Q: What does LAK give for Ru2PtNi [Cmmm] (+1.6% biaxial strain in the (100) plane)?
A: The average DOS within approximately ±0.2 eV of the Fermi level is 1.497 states/eV per atom, the average band velocity magnitude at EF is 3.538 10⁵ m/s, the strain energy Es is 7.747 meV atom⁻¹ and the average in-plane stress (σxx + σyy)/2 (tensile > 0) is 5.653 GPa.

Task: estimate the v2-sregTM result for Ba2SiGe [Amm2].
Answer: average DOS within approximately ±0.2 eV of the Fermi level 0.328 states/eV per atom

Q: What does DFT (PBEsol) give for Ag3Li [Pm-3m, No. 221] (on the lattice of PtAg3) (remark: doubtful)?
A: The average DOS within approximately ±0.2 eV of the Fermi level is 0.335 states/eV per atom and the average band velocity magnitude at EF is 9.352 10⁵ m/s.

Q: What does DFT (r2SCAN) give for AlO6V3 [R3, No. 146] (remark: not the ground state)?
A: The average DOS within approximately ±0.2 eV of the Fermi level is 0.364 states/eV per atom, the electron spin polarization in an energy window around EF is 100 % and the largest local spin magnetic moment μ_spin is 1.670 μB.

Q: What does DFT-LDA give for MgHfIr2 [Fm-3m] (on the lattice of MgTiIr2)?
A: The average DOS within approximately ±0.2 eV of the Fermi level is 0.079 states/eV per atom.

Q: What does hybrid DFT (HSE06) give for Bi2EuMn2 [P-3m1, No. 164] (remark: not the ground state)?
A: The average DOS within approximately ±0.2 eV of the Fermi level is 0.051 states/eV per atom, the electron spin polarization in an energy window around EF is -48.54 %, the Voigt–Reuss–Hill shear modulus is 22.68 GPa, the E_VRH is 56.86 GPa, the second-order elastic constant C11 is 72.46 GPa and the second-order elastic constant C12 is 26.20 GPa.

Task: estimate the hybrid DFT (HSE06) result for GaGdIr3Y [R3m, No. 160] (at 12 GPa).
Answer: average DOS within approximately ±0.2 eV of the Fermi level 0.334 states/eV per atom, electron spin polarization in an energy window around EF 7.47 % and largest local spin magnetic moment μ_spin 7.089 μB

Q: What does hybrid DFT (HSE06) give for Ir2Mo5Nb [P-4m2, No. 115]?
A: The average DOS within approximately ±0.2 eV of the Fermi level is 0.806 states/eV per atom.

Task: estimate the MS2 result for Ba4PSn [P4/mmm, No. 123] (on the lattice of Sr4SnP).
Answer: average DOS within approximately ±0.2 eV of the Fermi level 0.647 states/eV per atom

Q: What does DFT-LDA give for Mg2Rh [I4/mcm, No. 140]?
A: The average DOS within approximately ±0.2 eV of the Fermi level is 0.350 states/eV per atom.

Task: estimate the DFT (r2SCAN) result for SbTaTi [I4/mmm, No. 139] (+1.8% shear strain between [001] and [110]).
Answer: average DOS within approximately ±0.2 eV of the Fermi level 0.574 states/eV per atom, strain energy Es 0.791 meV atom⁻¹ and shear stress component 0.728 GPa

Task: estimate the WC result for chromium monocarbide [Fm-3m, No. 225].
Answer: average DOS within approximately ±0.2 eV of the Fermi level 1.039 states/eV per atom, average band velocity magnitude at EF 2.451 10⁵ m/s, electron spin polarization in an energy window around EF 52.56 % and largest local spin magnetic moment μ_spin 1.355 μB

Q: What does vdW-DF3-opt1 give for C2CrMoVW [P4mm, No. 99]?
A: The average DOS within approximately ±0.2 eV of the Fermi level is 0.459 states/eV per atom.

Q: What does DFT (r2SCAN) give for AlLa5 [Cmmm, No. 65]?
A: The average DOS within approximately ±0.2 eV of the Fermi level is 1.242 states/eV per atom, the direction-averaged Drude plasma frequency is 3.427 eV and the ⟨ρλ⟩ (orientational average) is 16.14 10⁻¹⁶ Ω m².

Task: estimate the r2SCAN+SOC result for Pt2ZnCu5 [I4/mmm].
Answer: average DOS within approximately ±0.2 eV of the Fermi level 0.224 states/eV per atom

Task: estimate the WC result for Ru2Cu [I4/mmm].
Answer: average DOS within approximately ±0.2 eV of the Fermi level 0.738 states/eV per atom and average band velocity magnitude at EF 5.039 10⁵ m/s